{"compound": "CrIn2SbO8", "space_group": "Cmmm", "method": "PBEsol", "remark": "doubtful", "harmonic mean of the directional hole effective masses [mₑ]": 1.778}